First-principles data

[DFT-PBE] SrNi5As3 (space group Cmcm): volumetric mass density = 7.28 g/cc, energy relative to the most stable decomposition products = -56 meV/atom, cohesive energy of the solid = 4.33 eV atom⁻¹, density of states at the Fermi level = 0.56 per eV per atom
[r2SCAN+U] Fe4CrO8 (space group Cm): largest atomic magnetic moment = 3.90 μB, magnetic polarization J = 0.00 T, energy by which FM order is favored over the best competing order = -134 meV per magnetic atom